Compound; Symmetry; Case; Theory; Result
wolframite-type scandium orthotantalate; P2/c; -; r2SCAN; cell volume per atom 11.6 Å³/atom
SrZn2; P63/mmc; (10-10) surface, 5.0 Å film; PBEsol; "mean distance to the closest neighbouring atom 2.771 Å; slab thickness between the outermost nuclei 3.779 Å; minimum interatomic distance 2.502 Å"